First-principles data

the reaction of H2O2 with Sn(OH)3(OSnF3) in water to give SnF3(OOH) and Sn(OH)4 (undissociated molecules at 1 mol/L in pure water, no explicit solvent) was studied in PBE0-D3(BJ)/SMD//B3LYP-D4 (remark: checked against only a few measurements), where its Δ_rG(25 °C) equals 22.9 kJ/mol.
the reaction HF + Sn(OH)3(OSnF2(OH)) → SnF3(OH) + Sn(OH)4 in aqueous solution (undissociated molecules at 1 mol/L in pure water, no explicit solvent) was studied in PBE0-D3(BJ)/SMD//B3LYP-D4 (remark: checked against only a few measurements; the continuum hydrates HF too weakly), where its Δ_rG(25 °C) equals -22.0 kJ/mol.
Within DLPNO-CCSD(T)/CBS//B3LYP-D4 plus ωB97M-V/SMD solvation, the reaction of H2O2 with GeF2(OH)(OSiH3) in water to give GeF2(OH)(OOH) and SiH3(OH) (undissociated molecules at 1 mol/L in pure water, no explicit solvent) (remark: checked against only a few measurements) is found to have a Δ_rG(25 °C) of 25.8 kJ/mol.
the reaction of HF with SiH2F(SiH3) in water to give SiHF2(SiH3) and H2 (undissociated molecules at 1 mol/L in pure water, no explicit solvent) was studied in DLPNO-CCSD(T)/CBS//B3LYP-D4 plus ωB97M-V/SMD solvation (remark: checked against only a few measurements; the continuum hydrates HF too weakly), where its Δ_rG(25 °C) equals -107.3 kJ/mol.
Within ωB97M-V/SMD//B3LYP-D4, the reaction HF + Ga(NH2)2(NH3)(NHGa(NH2)2(NH3)) → GaF(NH2)2(NH3) + Ga(NH2)3(NH3) in aqueous solution (undissociated molecules at 1 mol/L in pure water, no explicit solvent) (remark: checked against only a few measurements; the continuum hydrates HF too weakly) is found to have a Δ_rG(25 °C) of -75.5 kJ/mol and a reaction energy (electronic, no ZPE or thermal corrections) of -58.2 kJ/mol.
Within r²SCAN-D4/SMD//B3LYP-D4, the reaction of HOCl with SiH2(OH)(AsH2) in water to give HCl and SiH2(OH)(OAsH2) (undissociated molecules at 1 mol/L in pure water, no explicit solvent) (remark: checked against only a few measurements) is found to have a Δ_rG(25 °C) of -293.2 kJ/mol.
Within DLPNO-CCSD(T)/CBS//B3LYP-D4 plus ωB97M-V/SMD solvation, the reaction of CH3C(O)OOH with SiH2F(SiH3) in water to give CH3COOH and SiHF(OH)(SiH3) (undissociated molecules at 1 mol/L in pure water, no explicit solvent) (remark: checked against only a few measurements) is found to have a Δ_rG(25 °C) of -450.4 kJ/mol.
the aqueous reaction HF + H16Ge10 (SMILES [GeH2]1[GeH]2[GeH2][GeH]3[GeH2][GeH]1[GeH2][GeH]([GeH2]2)[GeH2]3) → H17FGe10 (SMILES [F][GeH]1[GeH2][GeH]2[GeH2][GeH]([GeH3])[GeH2][GeH]([GeH2]1)[GeH2]2) (undissociated molecules at 1 mol/L in pure water, no explicit solvent) was studied in LC-ωPBE-D3(BJ)/SMD//B3LYP-D4 (remark: checked against only a few measurements; the continuum hydrates HF too weakly), where its Δ_rG(25 °C) equals 18.9 kJ/mol.
the aqueous reaction HF + Zr(OH)3(OZrF2(OH)) → ZrF3(OH) + Zr(OH)4 (undissociated molecules at 1 mol/L in pure water, no explicit solvent) was studied in ωB97M-V/SMD//B3LYP-D4 (remark: checked against only a few measurements; the continuum hydrates HF too weakly), where its Δ_rG(25 °C) equals -43.6 kJ/mol and its reaction energy (electronic, no ZPE or thermal corrections) equals -17.0 kJ/mol.
the aqueous reaction S(O)2(OH)(OOH) + SiH3(GeH3) → H2SO4 + GeH2(OH)(SiH3) (undissociated molecules at 1 mol/L in pure water, no explicit solvent) was studied in DLPNO-CCSD(T)/CBS//B3LYP-D4 plus ωB97M-V/SMD solvation (remark: checked against only a few measurements), where its Δ_rG(25 °C) equals -380.3 kJ/mol.
Within PBE0-D3(BJ)/SMD//B3LYP-D4, the reaction of H2O with Si(OH)2(OSiH3)(CH2CH2CF3) in water to give SiH3(OH) and Si(OH)3(CH2CH2CF3) (undissociated molecules at 1 mol/L in pure water, no explicit solvent) (remark: checked against only a few measurements) is found to have a Δ_rG(25 °C) of 8.1 kJ/mol.
Within r²SCAN-D4/SMD//B3LYP-D4, the aqueous reaction HOCl + GeH2(SiH3)2 → HCl + GeH(OH)(SiH3)2 (undissociated molecules at 1 mol/L in pure water, no explicit solvent) (remark: checked against only a few measurements) is found to have a Δ_rG(25 °C) of -261.0 kJ/mol.
the reaction HF + Si(OH)3(Si(SiH3)3) → SiF(OH)3 + SiH(SiH3)3 in aqueous solution (undissociated molecules at 1 mol/L in pure water, no explicit solvent) was studied in DLPNO-CCSD(T)/CBS//B3LYP-D4 plus ωB97M-V/SMD solvation (remark: checked against only a few measurements; the continuum hydrates HF too weakly), where its Δ_rG(25 °C) equals -145.9 kJ/mol.
the reaction HF + B(NH2)2(NHB(NH2)2) → BF(NH2)2 + B(NH2)3 in aqueous solution (undissociated molecules at 1 mol/L in pure water, no explicit solvent) was studied in r²SCAN-D4/SMD//B3LYP-D4 (remark: checked against only a few measurements; the continuum hydrates HF too weakly), where its Δ_rG(25 °C) equals -73.5 kJ/mol.
the aqueous reaction Br2 + AlCl2(AsH2)(H2O) → AsH2Br + AlBrCl2(H2O) (undissociated molecules at 1 mol/L in pure water, no explicit solvent) was studied in ωB97M-V/C-PCM//B3LYP-D4 (remark: checked against only a few measurements), where its Δ_rG(25 °C) equals -240.1 kJ/mol.
the reaction HCl + ZrF3(OSi(OH)3) → Si(OH)4 + ZrF3Cl in aqueous solution (undissociated molecules at 1 mol/L in pure water, no explicit solvent) was studied in r²SCAN-D4/SMD//B3LYP-D4 (remark: checked against only a few measurements), where its Δ_rG(25 °C) equals -14.7 kJ/mol.
H2O + In(OH)2(OInCl2(H2O))(H2O) = InCl2(OH)(H2O) + In(OH)3(H2O) (aqueous, left to right) (undissociated molecules at 1 mol/L in pure water, no explicit solvent) was studied in LC-ωPBE-D3(BJ)/SMD//B3LYP-D4 (remark: checked against only a few measurements), where its Δ_rG(25 °C) equals 46.3 kJ/mol.
Within ωB97M-V/SMD//B3LYP-D4, the reaction of HOCl with SiH2(GeH3)2 in water to give HCl and SiH(OH)(GeH3)2 (undissociated molecules at 1 mol/L in pure water, no explicit solvent) (remark: checked against only a few measurements) is found to have a Δ_rG(25 °C) of -316.8 kJ/mol and a reaction energy (electronic, no ZPE or thermal corrections) of -323.5 kJ/mol.
Within PBE0-D3(BJ)/SMD//B3LYP-D4, the aqueous reaction H3PO4 + SiF3(OAl(OH)2(H2O)) → SiF3(OP(O)(OH)2) + Al(OH)3(H2O) (undissociated molecules at 1 mol/L in pure water, no explicit solvent) (remark: checked against only a few measurements) is found to have a Δ_rG(25 °C) of 52.1 kJ/mol.
Within PBE0-D3(BJ)/SMD//B3LYP-D4, the reaction of Si(NH2)3(NHSiH3) with H2O2 in water to give NH3 and Si(NH2)2(OOH)(NHSiH3) (undissociated molecules at 1 mol/L in pure water, no explicit solvent) (remark: checked against only a few measurements) is found to have a Δ_rG(25 °C) of -32.9 kJ/mol.
the reaction of SiHF2(SiH3) with NH2OH in water to give SiHF2(ONH2) and SiH4 (undissociated molecules at 1 mol/L in pure water, no explicit solvent) was studied in ωB97M-V/SMD//B3LYP-D4 (remark: checked against only a few measurements), where its Δ_rG(25 °C) equals -117.1 kJ/mol and its reaction energy (electronic, no ZPE or thermal corrections) equals -114.5 kJ/mol.
the reaction of HF with Ge(OH)3(NHGeF3) in water to give GeF4 and Ge(OH)3(NH2) (undissociated molecules at 1 mol/L in pure water, no explicit solvent) was studied in r²SCAN-D4/SMD//B3LYP-D4 (remark: checked against only a few measurements; the continuum hydrates HF too weakly), where its Δ_rG(25 °C) equals -7.6 kJ/mol.
Within r²SCAN-D4/SMD//B3LYP-D4, the reaction of SiH2(CH3)2 with HF in water to give SiHF(CH3)2 and H2 (undissociated molecules at 1 mol/L in pure water, no explicit solvent) (remark: checked against only a few measurements; the continuum hydrates HF too weakly) is found to have a Δ_rG(25 °C) of -119.5 kJ/mol.
Within ωB97M-V/C-PCM//B3LYP-D4, the reaction of H3PO4 with Ge(OH)3(NHGeF3) in water to give P(O)(OH)2(OGeF3) and Ge(OH)3(NH2) (undissociated molecules at 1 mol/L in pure water, no explicit solvent) (remark: checked against only a few measurements) is found to have a Δ_rG(25 °C) of 20.8 kJ/mol.